## Ba4AlInSn2P2 [Pm]
PET-OMAD-S (machine-learned potential) results
energy of formation: -0.73 eV per atom